DFT results

With PBE, we obtain for Ba2TiTe4 in I4/mmm (remark: doubtful) a density of states within about 0.2 eV of the Fermi energy of 0.188 states/eV per atom.
With MS2, we obtain for tetragonal barium iron arsenide in I4/mmm (+1% biaxial strain in the (001) plane) a density of states within about 0.2 eV of the Fermi energy of 0.613 states/eV per atom, a strain-induced change in total energy of 1.132 meV per atom and a mean biaxial stress (tension positive) of 1.054 GPa.
Calculations on nickeline (NiAs) in P63/mmc with PBE yield a density of states within about 0.2 eV of the Fermi energy of 0.587 states/eV per atom and a mean magnitude of the group velocity on the Fermi surface of 5.587 10⁵ m/s.
Calculations on ThPd2Ge2 in I4/mmm with r2SCAN+SOC yield a density of states within about 0.2 eV of the Fermi energy of 0.415 states/eV per atom.
With LDA, we obtain for Nb2Se5 in I4/mmm a density of states within about 0.2 eV of the Fermi energy of 0.530 states/eV per atom.
Calculations on zirconium sulfocarbide MAX phase (+2.4% biaxial strain in the (11-20) plane) with PW91 yield a density of states within about 0.2 eV of the Fermi energy of 0.209 states/eV per atom.
With WC, we obtain for LiCdH2 in P4/mmm a density of states within about 0.2 eV of the Fermi energy of 0.172 states/eV per atom and a mean magnitude of the group velocity on the Fermi surface of 9.127 10⁵ m/s.
Calculations on Ta3Nb2C5 in R-3m with LAK yield a density of states within about 0.2 eV of the Fermi energy of 0.310 states/eV per atom.
Calculations on Hf2ZrRuN4 in Pmmm (+0.8% biaxial strain in the (001) plane) with r2SCAN yield a density of states within about 0.2 eV of the Fermi energy of 0.334 states/eV per atom, a strain-induced change in total energy of 2.172 meV per atom and a mean biaxial stress (tension positive) of 4.061 GPa.
With PW91, we obtain for WMoSi4 in C2/m (+3% shear strain between [001] and [010]) a density of states within about 0.2 eV of the Fermi energy of 0.082 states/eV per atom.
Calculations on Ni4GeSi3 in Pm (+1% uniaxial strain along [010]) with PW91 yield a density of states within about 0.2 eV of the Fermi energy of 0.302 states/eV per atom.
Calculations on Pt3Ni3Sn2 in P-4m2 with LDA (remark: doubtful) yield a density of states within about 0.2 eV of the Fermi energy of 0.385 states/eV per atom.